Simulation summary

When ordered Mo0.5W0.5InO4 (space group P-1, triclinic) is calculated with r²SCAN (remark: doubtful: two programs disagree under PBEsol), the largest spin moment on one atom is 1.565 μB.
We ran HSE06+D3 on an ultrathin sheet of ordered HfS0.5Se1.5 (space group Pmn2_1, orthorhombic) (3 layers thick) and found that its mean distance to the nearest neighbour is 2.596 Å, its height between the outermost atoms is 15.96 Å and its mean spacing of the layers is 6.399 Å.
We ran PBEsol on Zr3Te2Se (space group R32, rhombohedral) and found that its shear modulus (Hill average) is 66.58 GPa, its Young's modulus (Hill average) is 166.6 GPa, its highest zone-centre vibration of the computed cell is 237.0 cm⁻¹, its energy of mixing from ZrTe and ZrSe in the P-6m2 structure is 43.23 meV/atom, its Poisson's ratio (Hill average) is 0.251 and its longitudinal speed of sound in a polycrystal is 5.128 km/s.
When the (110) surface of AlAg4Au5 (space group P4/mmm, tetragonal) (4.2 Å thick) is calculated with HSE06 (remark: doubtful: it includes the strain energy of another functional's geometry), the surface energy is 0.92 J/m².
When In2Au3Ni4 (space group C2/m, monoclinic) is calculated with PBEsol, the bulk modulus is 168 GPa.
When a Li-for-Mg substitution (site 2 of 3) in Cu4RhMg5 (space group P4/mmm, tetragonal) (site fraction 1/20) is calculated with r²SCAN, the density of states within about 0.4 eV of the Fermi level is 0.292 states/eV per atom.
When a slab model of the (0001) surface of Li (thickness ≈ 15 Å, Ag substituted for the outermost Li) is calculated with AM05, the theoretical band gap is 0.00 eV.
When the (100) surface of VZr2Si2 (space group P4/mbm, tetragonal) (13.3 Å thick) is calculated with SOGGA, the work function is 3.72 eV.
We ran HSE06 on an I-for-Te substitution in SnTe2 (space group Pa-3, cubic) (site fraction 1/16) (remark: doubtful: the average over energy may be far from the value at the Fermi level itself, and can even change the other way) and found that its density of states within about 0.4 eV of the Fermi level is 0.206 states/eV per atom.
We ran HISS on a C-for-P substitution (4-fold site) in AuKRbP (space group Amm2, orthorhombic) (site fraction 1/8) and found that its theoretical widest gap near the Fermi level is 1.203 eV, its theoretical gap between filled and empty levels is 1.203 eV, its net spin moment of the cell is 1 μB and its largest spin moment on one atom is 0.421 μB.
When a neutral missing F atom (site 3 of 3) in a sheet of MgSb2F8 (33-atom supercell, referenced to the pure elements) is calculated with HSE06 (remark: doubtful: it includes the strain energy of another functional's geometry), the defect formation energy is 4.71 eV.
When the (010) surface of AlAu2 (space group Cmc2_1, orthorhombic) (8.8 Å thick) is calculated with GAM, the density of states within about 0.2 eV of the Fermi level is 0.299 states/eV per atom.
We ran PBEsol on the (100) surface of InCuAg2S4 (space group I-4, tetragonal) (14.0 Å thick) and found that its surface energy is 0.43 J/m².
When Ga substituting for In in InAl3As4 (space group Pmm2) (1 in 4) is calculated with HSE06, the theoretical widest gap near the Fermi level is 2.043 eV and the theoretical gap between filled and empty levels is 2.043 eV.
When Fr2As3 (space group Fmmm, orthorhombic) is calculated with PBEsol (remark: doubtful: the gap is so narrow that the bands may be inverted), the mean electron mass is 0.35 electron masses.
When a P-for-Si substitution (next to 2 Ge and 2 Si) in ordered Si0.5Ge0.25Sn0.25 (space group I2_12_12_1, orthorhombic) (site fraction 1/16) is calculated with PBEsol, the substitution energy is 0.29 eV.